Simulation summary

Q: What does HSE06@PBE give for a sheet of AgP2BiSe6 (+1.5% biaxial strain in its plane)?
A: The conduction band minimum below the vacuum level is 4.0 eV.

Q: What does HSE03 give for a 2D slab of Sc2SSeTe (remark: doubtful)?
A: The conduction band minimum below the vacuum level is 4.2 eV.

Q: What does PBEsol give for a 2D slab of antimony(III) telluride (Sb2Te3)?
A: The conduction band minimum below the vacuum level is 4.3 eV.

Task: estimate the PBE0@PBE result for a sheet of Ba3SO6.
Answer: conduction band minimum below the vacuum level 0.8 eV

Task: estimate the HSE06@PBE result for a 2D slab of GST124 (GeSb2Te4).
Answer: conduction band minimum below the vacuum level 3.9 eV

Q: What does HSE06@PBE give for a 2D slab of InSbSeTe2 (remark: doubtful)?
A: The conduction band minimum below the vacuum level is 4.2 eV.

Q: What does PBEsol give for a 2D slab of SnSeTe (biaxial strain ε∥ = +3.6%) (remark: doubtful)?
A: The conduction band minimum below the vacuum level is 5.3 eV.

Q: What does PBEsol give for a sheet of Bi2Sb2Se3Te3 (remark: doubtful)?
A: The conduction band minimum below the vacuum level is 4.9 eV.

Task: estimate the HSE06 result for a 2D slab of NbMo2ReS8.
Answer: conduction band minimum below the vacuum level 4.3 eV

Q: What does LDA give for a 2D slab of tin diselenide (SnSe2) (biaxial strain ε∥ = -1.2%)?
A: The conduction band minimum below the vacuum level is 5.4 eV.

Q: What does HSE06 give for a 2D slab of MoTeSe?
A: The conduction band minimum below the vacuum level is 3.7 eV.

Q: What does HSE06@PBE give for a 2D slab of O3Br?
A: The conduction band minimum below the vacuum level is 6.8 eV.

Task: estimate the HSE06@PBE result for a sheet of NbS2Cl2 (on the lattice of NbS2Br2).
Answer: conduction band minimum below the vacuum level 3.5 eV

Q: What does PBE give for a 2D slab of indium monosulfide (InS) (biaxial strain ε∥ = -1%)?
A: The conduction band minimum below the vacuum level is 3.7 eV.

Q: What does r²SCAN give for a sheet of HfSSe?
A: The conduction band minimum below the vacuum level is 5.1 eV.

Task: estimate the PBE+SOC result for a sheet of PtZrTiS6 (+1.5% biaxial strain in its plane).
Answer: conduction band minimum below the vacuum level 5.3 eV